Computed values

Compound	Space group	System	Method	Remark	Surface energy [J/m²]	measured
AlNZr₂ MAX phase(101̄2)	-	-	r2SCAN+rVV10	-	2.17	-
TlScTe2	R-3m	(0001) surface	r2SCAN+rVV10	-	0.34	-
AuLi₂Sn(110)	No. 216	-	r²SCAN	-	0.75	-
PRhSc(101̄1)	No. 189	-	r²SCAN	-	1.73	-
AcPt₂Sn₂(201)	No. 12	-	r²SCAN	-	0.93	-
BeTi(110)	No. 221	-	r²SCAN	-	2.67	-
W	Pm-3n	(100) surface	GGA-PBE	-	3.35	W (Im-3m): mean surface energy 2.8 J/m² (solid-vapor surface)
marcasite N₂Os(101)	-	-	r²SCAN	-	1.59	-
TcRh	P-6m2	(10-10) surface	r2SCAN+rVV10	-	3.30	-
CaAcTeI3	P21/m	(201) surface	r2SCAN+rVV10	perhaps lowered by a distortion	0.28	-
K₂NiP(100)	No. 63	-	r²SCAN	-	0.28	-
NaLa8H8S6	R3m	(0001) surface, another cut	r²SCAN	-	0.66	-
BaNiO₆Te(0001)	No. 149	another cut, no spin	r2SCAN+rVV10	may be polar	1.58	-
Cs₃Cu₄Se₄(201)	No. 12	-	GGA-PBE	-	0.15	-
CuHf₂Sb₃(001)	No. 115	-	GGA-PBE	-	0.67	-
BIr₃Sc(111)	No. 221	-	r²SCAN	-	2.20	-